compound	system	theory	remark	transition level above valence band of 4H-SiC (+2/0) [eV]
Si vacancy near the interface of nitrided SiO2 on the polar faces of 4H-SiC	1.3 Å into the 4H-SiC from interface 2, the C face, (000-1), of 4H-SiC against nitrided SiO2, at a site bonded to 2 C + 2 N	HISS	one site in one model; the defect moves or rebonds away from this site; includes a wider rearrangement of the stack; not converged with the cell's size; the same calculation in HSE06 missed its lab check	1.84